First-principles data

When AlN(10-10), with one OH on each top Al and one H on each top N, after replacing 4.3 OH per nm² by Cl (0.93 nm^2 surface supercell) is calculated with rev-vdW-DF2//r2SCAN+rVV10 (remark: the starting surface has a lower form), the vacuum potential energy step change from the unmodified surface, relative to the deep-slab potential is 1.09 eV.

We ran PBE0-D3(BJ)//ωB97X-D3(BJ) on the gas-phase dissociative electron attachment e⁻ + Hf(OtBu)3 → Hf(OtBu)2⁻ + OtBu (remark: not checked against measurements) and found that its thermodynamic energy threshold E_thr at 0 K is 4.71 eV.

When acetic acid adsorbed on aminated monoclinic HfO2(001), with 3.8 bridging NH2 and 3.8 bridging OH per nm² (non-dissociative adsorption, θ = 0.95 nm⁻²) is calculated with rev-vdW-DF2//r2SCAN+rVV10 (remark: not checked against measurements; the surface is metastable, as it has a lower form; at best metastable, as a reacted form is lower in r2SCAN+rVV10; a bond of the surface opens), the E_ads (negative for stable adsorption) is -0.96 eV.

We ran r2SCAN with a full core hole on an O atom (neighbours Zn at 1.98 Å (which has 4 O), Zn at 1.98 Å (4 O), Zn at 2.04 Å (5 O), In at 2.27 Å (6 O)) in amorphous In-Ga-Zn-O (In:Ga:Zn = 1:1:4) (undefected host, quenched structure no. 4, broadening width 1 eV, energies corrected to reproduce the experimental peak in ZnO) (remark: such values missed their lab check; a learned potential made the glass) and found that its O K-edge absorption threshold (taken at a cross-section of 0.25 Mb) is 531.74 eV, its intensity-weighted mean energy of the O K-edge absorption (528–548 eV) is 538.45 eV, its position of the 1st of 4 absorption peaks at the O K edge is 534.2 eV, its O K-edge NEXAFS peak energy (2nd peak out of 4) is 538.1 eV, its E_peak (O K-edge absorption, peak 3 of 4) is 541.2 eV and its O K-edge NEXAFS peak position (4th of 4) is 543.8 eV.

When LuPtP (#187) (geometry optimized at the r²SCAN level) is calculated with DFT-HSE06 (remark: the lattice has imaginary phonons at 295 K in one or more functionals), the ρ₀λ product along a (constant mean free path approximation) is 18.4 ×10⁻¹⁶ Ω m², the product of bulk resistivity and electron mean free path for current along c, with constant mean free path is 14.6 ×10⁻¹⁶ Ω m² and the ρ0λ from the directionally averaged conductivity in the constant-mean-free-path approximation is 16.9 ×10⁻¹⁶ Ω m².

We ran PBEsol ΔSCF on r2SCAN+rVV10 geometries on a surface Ir atom (bonded to 9 Ir, and to N of the adsorbate; 0.1 Å above the adsorbate-free surface's top heavy atom) beside reacted SiMe3(NHSiMe3) (split into C4H13NSi2 (on Ir) and 2 × CH3 (on Ir)) on pristine iridium (111) substrate (adsorbate coverage of 0.98 per nm²) (remark: its lab check passed, but had no case like this; other products may be lower) and found that its Ir 4f7/2 core-level binding energy relative to EF (calibrated against one experimental peak) is 60.77 eV and its ΔEB(Ir 4f7/2) relative to the substrate line is -0.04 eV.

We ran ωB97X-D3(BJ) on gaseous PH2Cl⁻ (doublet, anion of: chlorophosphine) and found that its zero-point energy is 0.429 eV.

When the ligand transfer O* + COCl2 → O-COCl* + Cl*, which hands Cl to a top Ga atom (originally bonded to 3 O) on bare β-Ga2O3(010) (1.37 nm² cell) is calculated with r2SCAN+rVV10 (remark: not checked against measurements; the surface is metastable, as it has a lower form), the adsorption energy of the reactant in the initial state, negative when bound is -1.02 eV, the reaction energy relative to the separated reactants is -3.01 eV and the reaction energy ΔE = E(product) − E(separated reactants), most favorable site found is -3.81 eV.

We ran ωB97M-V/C-PCM//B3LYP-D4 on the oxidation of the Si–Ge bond in SiGe (modeled as the cluster Si(GeH3)(OH)2-GeH3) by H2O2 together with H3O⁺ in water (3 more explicit waters, c(etchant) = 1 mol/L, etchant preassembled, oxidation in multiple steps) (remark: this method missed its lab check) and found that its ΔG(separated reactants → reactant complex) at 25 °C is 7.6 kJ mol⁻¹, its Gibbs energy change at 25 °C on going from the separated reactants to transition state 1 (Si-O formation accompanied by 2 H transfers) is 51.5 kJ mol⁻¹, its Gibbs free energy change for forming the intermediate adduct from the separated reactants at 25 °C is 49.4 kJ mol⁻¹, its Gibbs energy at 25 °C of the 2nd TS (forming bond Ge–O, breaking bonds Si–Ge and O–O, one hydrogen transfer) minus that of the separated reactants is 69.1 kJ mol⁻¹ and its Gibbs free energy of the product complex relative to the separated reactants at 25 °C is -472.5 kJ mol⁻¹.

We ran HSE06-D3(BJ)//r2SCAN+rVV10 with a ωB97M-V cluster correction on the etch step (*O)2Si(CH3)2 + HCl(g) → (*O)SiCl(CH3)2 + *OH (HCl breaking the Si-O back bond) on amorphous SiO2 with 4.1 Si-CH3 per nm² (at the Si that starts bonded to O at 1.64, O at 1.65, C at 1.84 and C at 1.85 Å, whose 1.65 Å bond breaks, 1.45 nm² cell) (remark: not checked against measurements; may include the release of crowding strain; one patch of a glass that a learned potential made; one site of one small amorphous model) and found that its product energy relative to the separated reactants is 0.38 eV.

When an isolated Cu adatom on 2 ML of pseudomorphic Ag on Mo(110) is calculated with r2SCAN+rVV10 (remark: this method missed its lab check on metal adatoms; the added element's arrangement is assumed), the adatom binding energy relative to the free atom (negative = bound) is -3.014 eV.

When a Ga atom (neighbours O at 1.78, 1.80 and 1.82 Å; nearest metal Ga at 2.55 Å; 1.87 Å from the defect) at an O vacancy (charge +1; the missing O was bonded to 3 Ga; nearest metals Ga at 1.9 Å, Ga at 1.9 Å, Ga at 2.2 Å, Ga at 2.9 Å and Zn at 3.4 Å) in amorphous InGaZnO4 (cooled at 3 K/ps) is calculated with HSE06 on r2SCAN geometries (remark: not checked against measurements; a learned potential made the glass; this method's Ga and In couplings were 30 to 70% too small in two measured radicals; the isotropic part lacks core polarization; this form is never the stable one in HSE06), the isotropic hyperfine coupling a_iso of gallium-69 is 270 MHz, the ⁶⁹Ga hyperfine tensor eigenvalue closest to zero is 212 MHz, the principal value of A(⁶⁹Ga) with the second-largest magnitude is 221 MHz and the largest-magnitude principal component of the gallium-69 hyperfine interaction is 375 MHz.

When the reaction Li* + F* + CH4(g) → Li(CH3)* + HF(g) at a top Li atom (originally bonded to 5 F) on (100) LiF (1.18 nm^2 surface supercell) is calculated with r2SCAN+rVV10 (remark: not checked against measurements), the energy of reaction for ligand uptake is 3.65 eV.

When H_{i} migration in W (#223) (tunneling neglected) is calculated with PBEsol + harmonic transition-state theory on rescaled r2SCAN geometries and vibrations (remark: the same calculation in r2SCAN missed its lab check on activation energies), the log10 of the diffusion coefficient in m²/s at 100 °C is -10.7, the log10 of the diffusion coefficient in m²/s at 400 °C is -8.8, the log10 of the diffusion coefficient in m²/s at 800 °C is -8.0, the diffusion Ea (local Arrhenius slope, 400 °C) is 0.31 eV and the base-10 logarithm of the Arrhenius prefactor for diffusion in m²/s at 400 °C is -6.5.

We ran LAK on r2SCAN geometries on an H that isn't a hydroxyl's at an O vacancy holding one H (charge 0; with one electron trapped on metals) in amorphous GaZnO_x (Ga/Zn = 2/1) (remark: not checked against measurements; a learned potential made the glass; such forms are almost never the stable ones; some sites may ionize in a larger cell) and found that its mean ¹H A_iso over 14 sites is 48 MHz, its isotropic part of the hydrogen-1 hyperfine tensor (lowest of 14 sites) is 1 MHz, its maximum isotropic ¹H hyperfine coupling constant over 14 sites is 135 MHz, its standard deviation (1σ) of the ¹H isotropic hyperfine coupling constant over 14 sites is 49 MHz, its isotropic ¹H hyperfine coupling (mean over the 6 sites where it's bonded to 2 Ga) is 75 MHz and its isotropic ¹H hyperfine coupling (mean over the 7 sites where it's bonded to 1 Ga and 1 Zn) is 25 MHz.

We ran B2GP-PLYP-D3(BJ)//ωB97X-D3(BJ) on electron-impact ion-pair formation from gas-phase IrCl4 giving IrCl3⁺ and Cl⁻ (remark: not checked against measurements; a ground state's spin is unsure) and found that its thermodynamic energy threshold E_thr at 0 K is 8.01 eV.

When gaseous Ti(OH)3 (name: trihydroxotitanium) is calculated with binary-encounter-Bethe (BEB) theory on Hartree-Fock orbitals with an ωB97M-V threshold (remark: not checked against measurements; Hartree-Fock's electronic state may differ from DFT's), the electron-impact total ionization cross section (TICS) at 50 eV is 7.57 Å², the electron-impact total ionization cross section (TICS) at 70 eV is 8.48 Å², the electron-impact total ionization cross section (TICS) at 100 eV is 8.72 Å², the electron-impact total ionization cross section (TICS) at 200 eV is 7.56 Å², the electron-impact total ionization cross section (TICS) at 500 eV is 4.77 Å² and the electron-impact total ionization cross section (TICS) at 1000 eV is 2.97 Å².

When V_O–S complex near the a-Al2O3/a-In3GaZn2O8 interface (depth in a-Al2O3 = 0.4 Å, relative to interface 1) is calculated with TASK (remark: one site in one model; a metastable level in HSE06; the passivant doesn't stay bonded at the defect; its depth differs with its charge; the same calculation in HSE06 missed its lab check), the (+4/+3) charge transition level above the VBM of amorphous In3GaZn2O8 is 0.99 eV.

When an ordered monolayer of the thiol C12H10S (R-SH → RS* + ½ H2, R = biphenyl-4-yl) on pristine (100) facet of Cu (3.94 × 10¹⁴ molecules/cm², 2 per cell) is calculated with BEEF-vdW on rev-vdW-DF2 geometries (remark: not checked against measurements; without the metal adatoms that real thiolates bind), the average reaction energy per adsorbate (uncoated surface and gas as reference, negative = favourable) is -1.71 eV.

We ran DFT-r2SCAN on an O atom (bonded to 3 In and 1 Zn; 3.07 Å from the defect) (the 3rd highest in shift of 3 such) at interstitial H (charge -1; as a hydroxyl; nearest metals Zn at 2.3 Å, Zn at 2.5 Å, In at 2.6 Å, In at 2.6 Å and In at 2.9 Å) in amorphous In-Ga-Zn-O (In:Ga:Zn = 3:1:2) (remark: not checked against measurements; a learned potential made the glass; it may ionize in a larger cell; metals trap two of the electrons, and in HSE06 such forms are almost never as stable as charge +1; without the cell's charged background, about 0.2 eV higher per unit of positive charge; with the core hole its sign may differ) and found that its ΔEB(O 1s, initial state) with respect to the pristine-film O average is -0.04 eV and its O 1s binding energy shift in the initial-state approximation, relative to the same atom without the defect is 0.19 eV.

When a Ga atom (bonded to 4 O; 3.14 Å from the defect) at interstitial H (charge -1; as H on metal; nearest metals In at 1.8 Å, Ga at 1.8 Å, In at 3.1 Å, Ga at 3.1 Å and In at 3.4 Å) in amorphous In-Ga-Zn-O (In:Ga:Zn = 3:1:1) is calculated with LAK on r2SCAN geometries (remark: such values missed their lab check; a learned potential made the glass; usually not the lowest form at this charge; the sign means little, as η is near 1), the ⁷¹Ga QCC (C_Q) is -8.9 MHz.

When NH3 adsorbed on β-Si3N4(0001) with 6.0 NH2 and 6.0 NH per nm² (coverage 0.67 per nm², intact) is calculated with RPBE-D3//r2SCAN+rVV10 (remark: not checked against measurements), the E_ads (negative for stable adsorption) is -0.31 eV.

We ran optB88-vdW//rev-vdW-DF2 on the dissociation of adsorbed Cp into cyclo[CCHCHCHCH]* and H* on the Ni/Si-terminated NiSi(111) surface (remark: the same calculation in rev-vdW-DF2 missed its lab check) and found that its ETS − EIS, with the adsorbed reactant as initial state is 1.65 eV.

When the gas-phase reaction GaH2Et → GaH + C2H6 is calculated with transition-state theory on ωB97M-V//PBE0-D3(BJ) (remark: not checked against measurements), the log10 of the high-pressure-limit rate constant in s⁻¹ at 200 °C is -13.7, the log10 of the high-pressure-limit rate constant in s⁻¹ at 300 °C is -9.1 and the log10 of the high-pressure-limit rate constant in s⁻¹ at 400 °C is -5.8.